MACE-MPA-0 (machine-learned potential) gives InGaAlN₃ in #36 a ΔE_f of -0.63 eV per atom. DFT-PBE predicts that AgCuNiSn in #25 has a volume per atom of 15.6 Å^3/atom. MACE-MPA-0 (machine-learned potential) gives MnFePdNi₅ in #123 an elastic stiffness constant C44 of 123.3 GPa, a polycrystalline Poisson's ratio ν (Hill average) of 0.280, a longitudinal acoustic velocity (polycrystalline average) of 5.876 km s⁻¹, a polycrystalline transverse sound velocity of 3.247 km s⁻¹ and a Debye temperature derived from elastic moduli of 470.5 K. DFT-PBEsol gives ordered Sn₀.₂Si₀.₈C in #156 a volume per atom of 11.4 Å^3/atom. DFT-PBEsol predicts that Cr₂MoO₉ in #123 has a volume per atom of 12.3 Å^3/atom. DFT-r2SCAN gives Y₃ScCu₄ in #229 (biaxial ε_∥ = +0.5%, (111) plane) a near-Fermi-level density of states (DOS, window half-width ≈ 0.2 eV) of 0.599 states/eV per atom, a strain energy of 0.437 meV per atom and a direction-averaged in-plane stress σ_ip (positive for tension) of 0.702 GPa. PET-OMat-S (machine-learned potential) predicts that Sr₂MnCoO₆ in #123 (biaxial ε_∥ = -0.5%, (110) plane) has a volume per atom of 11.6 Å^3/atom. PBE0 predicts that aluminium nitride (AlN) has a theoretical min. direct gap of 6.280 eV. Experimentally, AlN (P63mc) has a band gap of 6.2 eV (2H, 300 K). DFT (LDA) predicts that HfNb3Mo2C3 in P3m1 has a near-Fermi-level density of states (DOS, window half-width ≈ 0.2 eV) of 0.494 states/eV per atom. MACE-MPA-0 (machine-learned potential) gives ordered Si₁.₅Ge₀.₅C in #156 (remark: without LO-TO splitting) a highest-frequency Γ mode without LO–TO splitting of 832 cm⁻¹. DFT-PBE gives AgO in P21/c (+0.8% biaxial strain in the (001) plane) a length of lattice vector a of 5.724 Å, a lattice parameter b of 3.785 Å, a lattice parameter c of 5.563 Å, a calculated density of 7.124 g/cm3, an average nearest-neighbor distance of 2.071 Å and a minimum distance from Ag to its nearest neighbors of 2.051 Å. Experiment gives unstrained AgO (P21/c) a density of 7.483 g/cm³ (298 K). DFT-PBE predicts that 6H-carborundum (initialized in the P63mc phase) (remark: doubtful: it includes the strain energy of another functional's geometry) has a ΔE_f of -0.27 eV per atom. Measurements on it find a formation enthalpy of -65.2 kJ/mol (6H, 298 K).